Calculated properties

Formula & Space group & System & Method & Formation energy from the elements [eV/atom] & observed \\
\hline
NaOH·H$_2$O & P2$_1$ & - & HSE06+D3 & -1.27 & NaOH(H2O) (Pbca): formation enthalpy -732.7 kJ/mol (298 K) \\
U$_2$La$_2$O$_9$ & P$\bar{3}$m1 & - & GGA-PBEsol & -3.30 & - \\
AlScTlF$_7$ & Pm & nonmagnetic calculation & r²SCAN+rVV10 & -3.67 & - \\
Sr3WO6 & R-3 & - & r²SCAN & -2.97 & - \\
Sc3Pt4Sn2 & P-62m & - & r²SCAN & -0.93 & - \\
Li$_5$AsSe & R3m & - & r²SCAN+rVV10 & -1.04 & - \\
PtIrNi$_3$Re$_3$ & P$\bar{6}$m2 & - & r²SCAN & -0.03 & - \\
CuY$_2$KS$_4$ & Cmcm & - & r²SCAN+rVV10 & -1.95 & - \\
In$_2$PdS$_4$ & I4/m & - & r²SCAN+rVV10 & -0.64 & - \\
Pb$_2$C$_2$O$_4$Cl$_2$ & C2/m & - & r²SCAN+rVV10 & -1.38 & - \\
NaZn4As3 & R3m & - & r²SCAN & -0.34 & - \\
Pt$_3$Ni$_4$V$_2$Ti & Cm & - & r²SCAN & -0.51 & - \\
Rh$_5$Sc$_3$B$_2$ & P4/mbm & - & GGA-PBE & -0.88 & - \\
BiMgO2Cl & P4mm & - & r²SCAN+rVV10 & -2.06 & - \\
H7P3O5Cl2 & P1 & - & r²SCAN+D3 & -1.04 & - \\
ThNi2Pt3 & P6/mmm & - & r²SCAN & -0.74 & - \\